Calculations on Mg₂SiGeO₆ (space group R3) with DFT-PBEsol yield a static dielectric constant of 10.

Calculations on Cs₃H₂F (space group Immm) (-0.75% biaxial strain in the (001) plane) with DFT-r2SCAN yield a static dielectric constant of 9.

Calculations on potassium zinc oxide (K₂ZnO₂) (space group I4/mmm) with DFT-PBEsol yield a static dielectric constant of 6.

With DFT-r2SCAN, we obtain for rubidium thallium indium oxide (Rb₂TlInO₄) (space group P2/m) (-2% biaxial strain in the (010) plane) a static dielectric constant of 12.

Calculations on Ga₂AlBP₄ (space group Amm2) (-4.5% uniaxial strain along [010]) with DFT-PBEsol (remark: doubtful) yield a static dielectric constant of 12.

With DFT-PBEsol, we obtain for calcium niobium nitride (Ca₃NbN₃) (space group Cmcm) (remark: doubtful) a static dielectric constant of 21.

Calculations on barium lanthanum silver fluoride (Ba₂LaAgF₈) (space group I4/mmm) with DFT-r2SCAN yield a static dielectric constant of 10.

Calculations on barium scandium sulfide (Ba₃Sc₂S₆) (space group I4/mmm) (on the lattice of Ba3Lu2S6) with DFT-r2SCAN yield a static dielectric constant of 21.

Calculations on MgCdSi₂As₄ (space group I-4) (+2.4% uniaxial strain along [110]) with DFT-r2SCAN yield a static dielectric constant of 12.

Calculations on K₂NaLiSSe (space group Pmm2) (+1% biaxial strain in the (100) plane, other dimensions held) with DFT-r2SCAN yield a static dielectric constant of 11.

Calculations on K₂Li₂SeTe (space group P4mm) (-2.4% uniaxial strain along [110]) with DFT (LDA) yield a static dielectric constant of 8.

Calculations on Ga₂Al₂PAs₃ (space group Cm) with DFT-r2SCAN yield a static dielectric constant of 11.

Calculations on RbNa₂SbO₄ (space group I-42m) (+3% biaxial strain in the (001) plane, other dimensions held) with DFT-r2SCAN yield a static dielectric constant of 7.

With GAM, we obtain for H₄SnNBr₃ (space group R3) (remark: doubtful) a static dielectric constant of 10.

With DFT-r2SCAN, we obtain for cesium yttrium thallium selenide (CsY₂TlSe₄) (space group P-6m2) (-0.5% uniaxial strain along [0001]) a static dielectric constant of 14.

Calculations on rubidium lithium scandium fluoride (Rb₂LiScF₆) (space group Fm-3m) (on the lattice of Rb2LiGaF6) with DFT-PBEsol yield a static dielectric constant of 8.

With DFT-r2SCAN, we obtain for silver indium bismuth chloride (Ag₂InBiCl₆) (space group R3) a static dielectric constant of 19.

Calculations on PbCd₃Se₂S₂ (space group C2) with DFT-PBEsol yield a static dielectric constant of 12.

Experiment gives Ge3N4 (phase not stated) a static permittivity of 6.5 (film). Calculations on α-Ge₃N₄ (+1.2% biaxial strain in the (11-20) plane) with DFT-PBEsol (remark: doubtful: the cell isn't fully relaxed) yield a static dielectric constant of 10.

Calculations on CdSiN2 (space group I-42d) with r2SCAN+D3(BJ)-ATM yield a static dielectric constant of 11.

With DFT-PBEsol, we obtain for ordered Ba₀.₂Ca₀.₈Te (space group C2/m) (-4.5% biaxial strain in the (001) plane) a static dielectric constant of 13.

Calculations on BaCdS₂O₈ (space group R-3) with r2SCAN+D4 yield a static dielectric constant of 8.

Calculations on sodium aluminum telluride (NaAlTe₂) (space group P-4m2) with DFT-PBEsol (remark: doubtful) yield a static dielectric constant of 8.

Calculations on MgBe₃H₄F₄ (space group C2) with DFT-r2SCAN yield a static dielectric constant of 4.

With DFT-r2SCAN, we obtain for ordered Al₀.₇₅Ga₀.₂₅O (space group P1) (-1.2% uniaxial strain along [001]) a static dielectric constant of 7.

With DFT-r2SCAN, we obtain for Cd₂Zn₂S₃Se (space group Cmm2) (+3.6% uniaxial strain along [010], other dimensions held) a static dielectric constant of 10.

With SOGGA, we obtain for Cd2Zn3Te5 (space group I-4m2) (remark: doubtful) a static dielectric constant of 12.

In the lab, Al2O3 (amorphous) shows a static permittivity of 9.8 (ac value). Calculations on aluminum oxide (Al₂O₃) (space group Pnma) with DFT-PBEsol (remark: doubtful: the cells may differ in a second way, such as a distortion that only some of them made, so their differences needn't come from the stated change) yield a static dielectric constant of 7.

With DFT-r2SCAN, we obtain for MgZrTiO5 (space group Cmc21) (at 8 GPa) a static dielectric constant of 17.

Calculations on magnesium cadmium zinc sulfide (MgCdZnS₃) (space group R3m) (+2% uniaxial strain along [11-20], other dimensions held) with DFT-r2SCAN yield a static dielectric constant of 8.

With DFT-PBEsol, we obtain for YNbO4 (space group I41/amd) a static dielectric constant of 13.

Calculations on BaRaCaSO₆ (space group F-43m) with DFT-PBEsol yield a static dielectric constant of 17.